Simulation summary

dielectric-dependent range-separated hybrid r²SCAN run on N substituting for Se in free-standing monolayer InSe finished: thermodynamically stable charge state with the Fermi level at mid-gap = 0.00 e, maximum stable charge state = 1 e, lower end of the range of stable charges = -1 e
r2SCAN run on amorphous In2O3 containing an O_i defect, charge 0, as a peroxide ion, with O bonded to In at 2.23 Å, In at 2.31 Å, In at 2.49 Å, and O bonded to In at 2.16 Å, In at 2.43 Å (remark: a learned potential made the glass) finished: O–O bond length = 1.504 Å, highest harmonic wavenumber of the defect with the host atoms frozen = 825 1/cm, avg. Bader charge per atom of that O = -0.73 e
RPBE + harmonic transition-state theory on rescaled rev-vdW-DF2 geometries and vibrations run on inward transport of hydrogen atoms at the (110)-oriented rhodium surface, H coverage 1.6 atoms/nm², from the most stable surface site to the most stable subsurface site up to 2.15 Å deep, tunneling neglected finished: log₁₀(k/s⁻¹) at 200 °C = 5.5, log₁₀(k/s⁻¹) at 300 °C = 6.8, log₁₀(k/s⁻¹) at 400 °C = 7.7
ωB97M-V//ωB97X-D3(BJ) run on the gas-phase dissociation IrMeF2⁺ → IrMeF + F⁺ (remark: not checked against measurements; a ground state's spin is unsure) finished: ΔE_diss(0 K) = 12.10 eV
r²SCAN with spin–orbit coupling run on Ca2MgPt2 (#71) (remark: not checked against measurements) finished: aa component of the squared intraband plasma frequency, (ħω_p,aa)² = 26.1 eV², b-axis Drude plasma energy squared = 21.8 eV², square of the intraband plasma energy along the c axis = 16.1 eV²
r²SCAN+rVV10 run on BaSnO3 in the ilmenite (FeTiO3-type) structure, sp. gr. R-3, zero applied stress (remark: not checked against measurements; the ilmenite-type cell's phonons weren't tested) finished: avg. bond distance for Ba = 2.659 Å, effective CN of Ba atoms = 5.5, avg. bond distance for Sn = 2.094 Å, effective CN of Sn atoms = 6
HSE06 run on diamond cubic silicon, substitutional Ga complexed with the vacancy (Ga(Si)–V(Si)), net spin moment: 1 μB for charge 0, 2 μB for charge -1 (remark: the spin is unsure; such energies were too low in their lab check) finished: vertical transition energy for radiative electron capture, initial charge state 0 = 0.27 eV, vertical photoionization energy for electron emission from charge state -1 = 0.64 eV, vertical emission energy for radiative hole capture at charge state -1 = 0.49 eV, vertical optical ionization energy, hole to the valence band, initial charge state 0 = 0.87 eV
HSE06 ΔSCF on r²SCAN geometries run on monoclinic hafnium oxide (#14), Ag in an interstitial position (Ag(i)), charge +3, atom: Hf with 7 O at 2.02 to 2.25 Å and 1 Ag at 2.63 Å, 2.6 Å from the defect (remark: such values missed their lab check, which had only other elements; the frozen core may make Hf's shifts 10 to 20% too large) finished: EB(Hf 4f) − EB(Hf 4f, perfect crystal) = 0.79 eV